Q: What does HSE06 give for B on C's site next to B on C's site in C (Fd-3m) (charge -1, spin 1/2, about D3d symmetry, nucleus: C with 4 C at 1.54 Å, 4.25 Å from the atom with the most spin, mean of 6 alike)?
A: The A_iso(¹³C) is 0.83 MHz, the dipolar part of the ¹³C hyperfine interaction, (A∥ − A_iso)/2 is 0.39 MHz, the Voronoi spin population of the atom is 0.002 electrons and the p-projected spin magnetization within the atom's PAW sphere is 0.001 electrons.

Task: estimate the PBEsol on HSE06 geometries result for Mg on Si's site next to Mg on Si's site in 4H-SiC (P63mc) (4H polytype, charge +1, spin 5/2, on the hexagonal site of Si and the quasi-cubic site of Si, about Cs symmetry, nucleus: C with 3 Si at 1.84 to 1.85 Å and 1 Mg at 2.11 Å, 3.26 Å from the atom with the most spin) (remark: not a gapped ground state in this method).
Answer: A_iso(¹³C) 4.42 MHz, dipolar part of the ¹³C hyperfine interaction, (A∥ − A_iso)/2 4.10 MHz and Voronoi spin population of the atom 0.253 electrons